Simulation summary

Formula & Symmetry & System & Method & Remark & Result \\
\hline
ZrTaSi & P4/nmm & - & PET-MAD-S 1.6 (machine-learned potential) & - & energy of formation -0.7 eV/atom \\
germanium(IV) nitride & I-43d & - & TM & - & volume 11 Å³/atom \\
Ag5Cu & P4/mmm & neutral Ag vacancy (site 3 of 3), 24-atom supercell & r²SCAN+SOC & - & density of states within about 0.4 eV of the Fermi level 0.267 states/eV per atom \\
Pt3Zn2 & R-3m & (10-11) facet, 9.7 Å thick & r²SCAN+SOC & doubtful: it includes the strain energy of another functional's geometry & surface energy 1.7 J/m2 \\